Calculated properties

Calculations on Ba3Pt2Sn7 (space group Cmmm) with r2SCAN yield a G of 28.3 GPa, an E-modulus of 72.6 GPa, a Poisson ratio (ν) of 0.28, a ρ of 7.86 g/cm^3, a B of 55.6 GPa and a universal anisotropy factor AU of 0.10.